When a neutral Sc-on-Al antisite in L12 Al3Sc in Pm-3m (simulation box of 32 atoms) is calculated with WC, the D(E) averaged from about 0.4 eV below to about 0.4 eV above E_F is 0.388 states/eV per atom.
When Ga3InBa2 in Fmmm is calculated with r²SCAN+D3(BJ), the D(E) averaged from about 0.4 eV below to about 0.4 eV above E_F is 0.548 states/eV per atom.
We ran BLYP on Ir5Nb in P2/m and found that its D(E) averaged from about 0.4 eV below to about 0.4 eV above E_F is 0.772 states/eV per atom.
We ran HSE06 on a neutral Nb-on-Mo antisite (site 3 of 3) in Al4Mo11Nb in I-42m (simulation box of 32 atoms) (remark: doubtful: the average over energy may be far from the value at the Fermi level itself, and can even change the other way) and found that its D(E) averaged from about 0.4 eV below to about 0.4 eV above E_F is 0.295 states/eV per atom.
We ran PBEsol on a neutral Ga vacancy in GaPt2Mg in I4/mmm (simulation box of 32 atoms) and found that its D(E) averaged from about 0.4 eV below to about 0.4 eV above E_F is 0.225 states/eV per atom.
When Cl substituting for Se (3-fold site) in Sb5Se8 in F-43m (1 in 32) is calculated with BEEF-vdW (remark: doubtful: the cells may differ in a second way, such as a distortion that only some of them made, so their differences needn't come from the stated change), the D(E) averaged from about 0.4 eV below to about 0.4 eV above E_F is 0.325 states/eV per atom.
When a neutral Rh-on-Zn antisite (next to 12 Zn) in RhZn7 in Fm-3m (32-atom cell) is calculated with r²SCAN, the D(E) averaged from about 0.4 eV below to about 0.4 eV above E_F is 0.351 states/eV per atom.
We ran PBEsol on Ba2CoPtO6 in Fm-3m (remark: not the ground state) and found that its D(E) averaged from about 0.4 eV below to about 0.4 eV above E_F is 0.621 states/eV per atom, its near-E_F spin polarization is -66.35 % and its largest local magnetic moment (spin contribution) is 2.770 μ_B.
When a neutral Nb-on-Sn antisite in SnNb5Ge2 in Fmmm (simulation box of 32 atoms) is calculated with r²SCAN, the D(E) averaged from about 0.4 eV below to about 0.4 eV above E_F is 0.478 states/eV per atom.
When Sn4GaMg3Sr2 in P-4m2 is calculated with LAK, the D(E) averaged from about 0.4 eV below to about 0.4 eV above E_F is 0.240 states/eV per atom.
We ran SG4 on Sn substituting for Bi (site 1 of 3) in La6SbBi5 in C2/m (1 in 15) and found that its D(E) averaged from about 0.4 eV below to about 0.4 eV above E_F is 0.334 states/eV per atom.
When HfTiRh6 in P4/mmm is calculated with HSE06, the D(E) averaged from about 0.4 eV below to about 0.4 eV above E_F is 0.572 states/eV per atom.
We ran r²SCAN+SOC on a neutral Zr interstitial in Hf2ZrRh in P4/mmm (32-atom cell) and found that its D(E) averaged from about 0.4 eV below to about 0.4 eV above E_F is 0.897 states/eV per atom.
When Cu5Pt3 in R-3m is calculated with HSE06, the D(E) averaged from about 0.4 eV below to about 0.4 eV above E_F is 0.343 states/eV per atom.
When a neutral As vacancy in ScSrAs in P4/nmm (simulation box of 48 atoms) is calculated with r²SCAN+rVV10, the D(E) averaged from about 0.4 eV below to about 0.4 eV above E_F is 0.806 states/eV per atom.
When a neutral Ni vacancy in Zr4NiCu in I422 (24-atom cell) is calculated with HSE06, the D(E) averaged from about 0.4 eV below to about 0.4 eV above E_F is 0.885 states/eV per atom.
When W4TaZr in P63mc is calculated with HISS, the D(E) averaged from about 0.4 eV below to about 0.4 eV above E_F is 0.365 states/eV per atom and the mixing energy relative to TaW2 and ZrW2 in the P63/mmc structure is -17.92 meV per atom.
We ran PBEsol on AuMnZr6 in Cmmm and found that its D(E) averaged from about 0.4 eV below to about 0.4 eV above E_F is 1.029 states/eV per atom.
We ran r²SCAN on Pb substituting for Fe in L10 NiFe in P4/mmm (1 in 16) and found that its D(E) averaged from about 0.4 eV below to about 0.4 eV above E_F is 0.619 states/eV per atom, its near-E_F spin polarization is -52.29 % and its largest local magnetic moment (spin contribution) is 3.055 μ_B.
We ran PBEsol on Re incorporated on the Pt sublattice (4-fold site) in Pt2Si in P31m (site fraction 1/18) and found that its D(E) averaged from about 0.4 eV below to about 0.4 eV above E_F is 0.324 states/eV per atom.
We ran LDA on Sn incorporated on the Bi sublattice in BiSc4S2 in P21/m (site fraction 1/4) and found that its D(E) averaged from about 0.4 eV below to about 0.4 eV above E_F is 0.657 states/eV per atom.
When Ge incorporated on the Sn sublattice in Sn2GaAg in P4/mmm (x_Ge = 5%) is calculated with r²SCAN (remark: doubtful), the D(E) averaged from about 0.4 eV below to about 0.4 eV above E_F is 0.347 states/eV per atom.
When Cd substituting for Al (site 3 of 3) in Ca2Ag4Al5 in Fmmm (1 in 15) is calculated with r²SCAN+rVV10, the D(E) averaged from about 0.4 eV below to about 0.4 eV above E_F is 0.297 states/eV per atom.
We ran HSE06 on Sb incorporated on the Ge sublattice (site 3 of 4) in GeSiC in P1 (site fraction 1/8) and found that its D(E) averaged from about 0.4 eV below to about 0.4 eV above E_F is 0.080 states/eV per atom.